Calculated properties

## HfZr2TiN4 in R3m, O substituting for N (next to 3 Hf and 3 Ti), 1 in 16
GGA-PBE results
electronic density of states near the Fermi level (within about 0.4 eV): 0.356 states/eV per atom

## Ca2N in R-3m, rhombohedral, C_N defect, 14.3% C substitution
r²SCAN results
electronic density of states near the Fermi level (within about 0.4 eV): 0.332 states/eV per atom

## Nb2Cr2CN in P4mm
DFT-LDA results
electronic density of states near the Fermi level (within about 0.4 eV): 0.468 states/eV per atom

## ZrTa3C4 in P21/m, neutral C vacancy (next to 5 Ta and 1 Zr), 32-atom cell
GGA-PBE results
electronic density of states near the Fermi level (within about 0.4 eV): 0.317 states/eV per atom

## MoB2 in P63/mmc, hexagonal, C_B defect (site 2 of 3), 3.12% C substitution
RPBE results
electronic density of states near the Fermi level (within about 0.4 eV): 0.314 states/eV per atom

## BiNbTe3Se in Pmn21, orthorhombic
PBE+D3(BJ) results
electronic density of states near the Fermi level (within about 0.4 eV): 0.492 states/eV per atom

## Y2C2IBr, ultrathin sheet
revPBE results
remark: doubtful
electronic density of states near the Fermi level (within about 0.4 eV): 0.235 states/eV per atom

## IrCu6Al in P4/mmm, Ru substituting for Ir, 1 in 4
GGA-PBE results
electronic density of states near the Fermi level (within about 0.4 eV): 0.383 states/eV per atom

## rock-salt TiN in Fm-3m, C substituting for N, 1 in 16
revTPSS results
electronic density of states near the Fermi level (within about 0.4 eV): 0.395 states/eV per atom

## Ge2SbGaTe5 in P3m1, trigonal, Si_Sb defect, 1 of 4 replaced
vdW-DF2 results
electronic density of states near the Fermi level (within about 0.4 eV): 0.344 states/eV per atom

## WRuO4 in Cmmm, orthorhombic, P_O defect (next to 2 Ru and 1 W), 6.25% P substitution
GGA-PBEsol results
electronic density of states near the Fermi level (within about 0.4 eV): 0.382 states/eV per atom

## Si3C in Imm2, orthorhombic, B_Si defect (site 1 of 3), 8.33% B substitution
GGA-PBEsol results
electronic density of states near the Fermi level (within about 0.4 eV): 0.118 states/eV per atom

## W2MoCrN4 in P-3m1, trigonal, O_N defect (next to 3 Cr and 3 W), 25% O substitution
WC results
remark: doubtful
electronic density of states near the Fermi level (within about 0.4 eV): 0.574 states/eV per atom

## alpha-ZrSi in Pnma, orthorhombic, Nb_Zr defect, 6.25% Nb doping, -0.75% biaxial strain in the (010) plane
GGA-PBE results
electronic density of states near the Fermi level (within about 0.4 eV): 0.326 states/eV per atom

## ZrV2W3Si3 in Amm2, orthorhombic
GGA-PBEsol results
electronic density of states near the Fermi level (within about 0.4 eV): 0.590 states/eV per atom
enthalpy of mixing ΔH_mix from the P-62m end members ZrWSi and VWSi: 36.22 meV per atom

## In4Te3 in R-3m, rhombohedral
r²SCAN results
electronic density of states near the Fermi level (within about 0.4 eV): 0.406 states/eV per atom

## Ni3N in P6322, hexagonal
BLYP results
electronic density of states near the Fermi level (within about 0.4 eV): 0.656 states/eV per atom

## Ni11Ge2Te4 in P4mm, tetragonal, S_Te defect (site 4 of 4), 12.5% S substitution
PBE+D3(BJ) results
electronic density of states near the Fermi level (within about 0.4 eV): 0.649 states/eV per atom

## AgCu2Al in Cmmm, orthorhombic
GGA-PBE results
electronic density of states near the Fermi level (within about 0.4 eV): 0.279 states/eV per atom

## ZrTa3Si2Ge2 in Fmmm, orthorhombic
GGA-PBE results
electronic density of states near the Fermi level (within about 0.4 eV): 0.446 states/eV per atom

## B2 RuTi in Pm-3m, cubic, Zn_Ti defect, 6.25% Zn substitution
GGA-PBE results
electronic density of states near the Fermi level (within about 0.4 eV): 0.302 states/eV per atom

## Cu3SSe2 in Cmcm, orthorhombic, P_Se defect, 1 of 12 replaced
GGA-PBEsol results
electronic density of states near the Fermi level (within about 0.4 eV): 0.373 states/eV per atom

## rock-salt InN in Fm-3m, cubic, S_N defect, 1 of 16 replaced
TPSS results
electronic density of states near the Fermi level (within about 0.4 eV): 0.055 states/eV per atom

## ZrSnTe4 in P3m1
GGA-PBE results
electronic density of states near the Fermi level (within about 0.4 eV): 0.430 states/eV per atom